DFT results

| formula | symmetry | method | result |
|---|---|---|---|
| NiFe₂F₈ | Immm | DFT-PBE | volume 13 Å3/atom |
| Zn2Ni3OsO8 | R-3m | DFT (r2SCAN) | formation energy -1.3 eV atom⁻¹ |